Mn2N (space group P42/mnm)
functional: r2SCAN
net magnetic moment: 0.00 μB/atom

As4CuGaSi2 (space group I-4, no. 82), temperature: 300
functional: Boltzmann equation in r²SCAN
mean lattice thermal conductivity in r2SCAN at 300 K: 27.4 W/(m K)
lattice thermal conductivity in its worst direction at 300 K by the Boltzmann equation in r2SCAN: 25.95 W/(m K)
ratio of the best direction's lattice thermal conductivity to the worst's at 300 K by the Boltzmann equation in r2SCAN: 1.08
mean width of the phonons, as a share of their frequency, at 300 K by the Boltzmann equation in r2SCAN: 0.43 %
share of the lattice thermal conductivity that is tunnelling between modes at 300 K by the Boltzmann equation in r2SCAN: 0.26 %

Pb3Sc (space group Pm-3m, no. 221)
functional: r2SCAN
volume: 27.3 Å³/atom

Cr4InNiS8 (space group F-43m, no. 216)
functional: r2SCAN
density: 4.18 g/cm³
energy above competing phases: -26 meV/atom
cohesive energy: 4.13 eV/atom